Crystal; Space group; Case; Functional; Ionization potential [eV]
GaAl2P3; P3m1; (11-20)-oriented surface, film thickness 7.7 Å; MS2; 5.9